{"formula": "Ba₃ZrTi₂O₉", "sg": "Cmm2", "case": "N dopant on an O site (N(O)) (next to 2 Ti), on 1 of 18 sublattice sites", "xc": "DFT-PBEsol", "total magnetic moment per cell [μ_B]": 1, "largest single-site spin moment (m_max) [μ_B]": 0.482}
{"formula": "SnC", "sg": "P3m1", "case": "N dopant on a C site (N(C)) (site 1 of 5), 20% N doping", "xc": "HSE06+D3(BJ)", "remark": "doubtful", "total magnetic moment per cell [μ_B]": 0.042, "largest single-site spin moment (m_max) [μ_B]": 0.016}
{"formula": "ordered Ge₀.₅Si₀.₅O₂", "sg": "Cmmm", "case": "N dopant on an O site (N(O)) (next to 2 Ge and 1 Si), doped with 6.25% nitrogen and biaxially strained by -1% in the (001) plane (tetragonal {001})", "xc": "DFT-PBEsol", "total magnetic moment per cell [μ_B]": 0.999}
{"formula": "ZnN2H4Se", "sg": "P21", "case": "neutral N-on-Se antisite, 32-atom cell", "xc": "DFT-PBEsol", "total magnetic moment per cell [μ_B]": 1, "largest single-site spin moment (m_max) [μ_B]": 0.581}
{"formula": "Bi₅SbSe₆", "sg": "P3m1", "case": "Sn dopant on a Bi site (Sn(Bi)) (site 3 of 5), on 1 of 15 sublattice sites", "xc": "vdW-DF-cx", "remark": "doubtful", "total magnetic moment per cell [μ_B]": 0.071, "largest single-site spin moment (m_max) [μ_B]": 0.008}
{"formula": "gamma-Ge3N4", "sg": "Fd-3m", "case": "In substituting for Ge (4-fold site), 1 in 12", "xc": "DFT-PBEsol", "remark": "doubtful: the moment doesn't fit the electron count, so bands are partly filled on this k-mesh", "total magnetic moment per cell [μ_B]": 0.824, "largest single-site spin moment (m_max) [μ_B]": 0.043}
{"formula": "SnSSe", "sg": "P3m1", "case": "P dopant on a S site (P(S)) (site 3 of 3), on 1 of 12 sublattice sites", "xc": "PBE+D3(BJ)", "total magnetic moment per cell [μ_B]": 1, "largest single-site spin moment (m_max) [μ_B]": 0.163}
{"formula": "anatase-type ZrO₂", "case": "P dopant on an O site (P(O)), on 1 of 20 sublattice sites", "xc": "vdW-DF", "total magnetic moment per cell [μ_B]": 1, "largest single-site spin moment (m_max) [μ_B]": 0.707}
{"formula": "In₂Ga₂Se₃Te", "sg": "P3m1", "case": "Cd dopant on a Ga site (Cd(Ga)) (next to 1 In and 3 Se), on 1 of 8 sublattice sites", "xc": "PBE0", "remark": "doubtful", "total magnetic moment per cell [μ_B]": 0.500, "largest single-site spin moment (m_max) [μ_B]": 0.043}
{"formula": "InGaMgO₄", "sg": "R3m", "case": "N dopant on an O site (N(O)) (next to 3 In and 1 Mg), 25% N doping", "xc": "PW91", "total magnetic moment per cell [μ_B]": 1, "largest single-site spin moment (m_max) [μ_B]": 0.791}
{"formula": "Li4SrS2Br2", "sg": "P4/mmm", "case": "Hg substituting for Li, 1 in 16", "xc": "DFT-PBE", "remark": "doubtful", "total magnetic moment per cell [μ_B]": 0.334, "largest single-site spin moment (m_max) [μ_B]": 0.072}
{"formula": "Ga₂AlN₃", "sg": "Cm", "case": "C dopant on a N site (C(N)) (site 4 of 6), 5.56% C doping", "xc": "PBEsol+D3", "remark": "doubtful: the moment doesn't fit the electron count, so bands are partly filled on this k-mesh", "total magnetic moment per cell [μ_B]": 0.823, "largest single-site spin moment (m_max) [μ_B]": 0.113}
{"formula": "Hf3SSe5", "sg": "P3m1", "case": "As substituting for Se (site 1 of 5), 1 in 20", "xc": "DFT (LDA)", "remark": "doubtful", "total magnetic moment per cell [μ_B]": 0.014, "largest single-site spin moment (m_max) [μ_B]": 0.004}
{"formula": "CdZnC₄N₄S₄", "sg": "I-4", "case": "neutral N antisite on the S site (N(S)), calculated in a cell of 28 atoms", "xc": "WC", "total magnetic moment per cell [μ_B]": 1, "largest single-site spin moment (m_max) [μ_B]": 0.193}
{"formula": "PbSi₂N₄", "sg": "I-42d", "case": "Al dopant on a Pb site (Al(Pb)), on 1 of 4 sublattice sites", "xc": "DFT-PBE", "remark": "doubtful", "total magnetic moment per cell [μ_B]": 1.001}
{"formula": "ordered Hf₀.₂₅Zr₀.₇₅O₂", "sg": "I-42m", "case": "Y dopant on a Zr site (Y(Zr)) (site 2 of 2), 16.7% Y doping", "xc": "DFT (r2SCAN)", "total magnetic moment per cell [μ_B]": 0.999, "largest single-site spin moment (m_max) [μ_B]": 0.118}
{"formula": "Ti₂SiGeO₈", "sg": "Immm", "case": "Ta dopant on a Ti site (Ta(Ti)), on 1 of 6 sublattice sites", "xc": "DFT (LDA)", "remark": "doubtful", "total magnetic moment per cell [μ_B]": 0.249, "largest single-site spin moment (m_max) [μ_B]": 0.064}
{"formula": "Sc₆InN₇", "sg": "C2/m", "case": "neutral vacancy on the Sc sublattice (V(Sc)) (site 1 of 3), calculated in a cell of 28 atoms", "xc": "DFT (LDA)", "remark": "doubtful", "total magnetic moment per cell [μ_B]": 0.003, "largest single-site spin moment (m_max) [μ_B]": 0.001}
{"formula": "SnSiO4", "sg": "P-421m", "case": "Nb substituting for Sn, 1 in 4", "xc": "revTPSS", "total magnetic moment per cell [μ_B]": 1, "largest single-site spin moment (m_max) [μ_B]": 0.748}
{"formula": "Rb2ClI", "sg": "P4/mmm", "case": "S substituting for Cl, 1 in 8", "xc": "DFT (LDA)", "total magnetic moment per cell [μ_B]": 1, "largest single-site spin moment (m_max) [μ_B]": 0.755}
{"formula": "ordered Ga₀.₅Al₀.₅N", "sg": "P3m1", "case": "C dopant on a N site (C(N)) (site 3 of 6), on 1 of 24 sublattice sites", "xc": "DFT (r2SCAN)", "remark": "doubtful", "total magnetic moment per cell [μ_B]": 1}
{"formula": "MgAl₂SiO₆", "sg": "P-3m1", "case": "Au dopant on a Mg site (Au(Mg)), on 1 of 4 sublattice sites", "xc": "PBE+D3(BJ)", "total magnetic moment per cell [μ_B]": 1, "largest single-site spin moment (m_max) [μ_B]": 0.486}
{"formula": "wurtzite AlN", "sg": "P63mc", "case": "neutral N vacancy, 36-atom cell", "xc": "DFT-PBEsol", "total magnetic moment per cell [μ_B]": 0.998, "largest single-site spin moment (m_max) [μ_B]": 0.040}
{"formula": "rocksalt LiCl", "sg": "Fm-3m", "case": "Pt dopant on a Li site (Pt(Li)), on 1 of 16 sublattice sites", "xc": "DFT-PBE", "total magnetic moment per cell [μ_B]": 1, "largest single-site spin moment (m_max) [μ_B]": 0.645}
{"formula": "Cs5Cl3Br2", "sg": "Cmmm", "case": "neutral Br vacancy, 30-atom cell", "xc": "DFT-PBE", "remark": "doubtful", "total magnetic moment per cell [μ_B]": 0.000, "largest single-site spin moment (m_max) [μ_B]": 0.000}
{"formula": "WMoS₂Se₂", "sg": "P-3m1", "case": "Fe dopant on a W site (Fe(W)), on 1 of 6 sublattice sites", "xc": "PBE+D3(BJ)", "remark": "doubtful: the moment doesn't fit the electron count, so bands are partly filled on this k-mesh", "total magnetic moment per cell [μ_B]": 2.114, "largest single-site spin moment (m_max) [μ_B]": 1.373}
{"formula": "Ba₂HfZrO₆", "sg": "P4/mmm", "case": "Nb dopant on a Hf site (Nb(Hf)), on 1 of 4 sublattice sites", "xc": "DFT (r2SCAN)", "remark": "doubtful: the moment doesn't fit the electron count, so bands are partly filled on this k-mesh", "total magnetic moment per cell [μ_B]": 0.630, "largest single-site spin moment (m_max) [μ_B]": 0.224}
{"formula": "3C-SiC", "sg": "F-43m", "case": "In dopant on a Si site (In(Si)), on 1 of 16 sublattice sites", "xc": "DFT (LDA)", "remark": "doubtful", "total magnetic moment per cell [μ_B]": 0.000, "largest single-site spin moment (m_max) [μ_B]": 0.000}
{"formula": "ScSbSeTe₂", "sg": "Cm", "case": "Sn dopant on a Sc site (Sn(Sc)) (9-fold site), on 1 of 6 sublattice sites", "xc": "DFT (LDA)", "remark": "doubtful", "total magnetic moment per cell [μ_B]": 0.154, "largest single-site spin moment (m_max) [μ_B]": 0.022}
{"formula": "K₄ZnP₂", "sg": "R-3m", "case": "Se dopant on a P site (Se(P)), on 1 of 8 sublattice sites", "xc": "DFT-PBEsol", "remark": "doubtful: the moment doesn't fit the electron count, so bands are partly filled on this k-mesh", "total magnetic moment per cell [μ_B]": 0.750, "largest single-site spin moment (m_max) [μ_B]": 0.027}
{"formula": "ordered MgSe₀.₄Te₀.₆", "sg": "C2/m", "case": "neutral vacancy on the Mg sublattice (V(Mg)) (site 3 of 3), calculated in a cell of 40 atoms", "xc": "DFT-PBE", "remark": "doubtful", "total magnetic moment per cell [μ_B]": 0.381, "largest single-site spin moment (m_max) [μ_B]": 0.027}
{"formula": "SrCaOsH₆", "sg": "F-43m", "case": "Co dopant on an Os site (Co(Os)), on 1 of 4 sublattice sites", "xc": "DFT-PBEsol", "remark": "doubtful: the moment doesn't fit the electron count, so bands are partly filled on this k-mesh", "total magnetic moment per cell [μ_B]": 0.852, "largest single-site spin moment (m_max) [μ_B]": 0.381}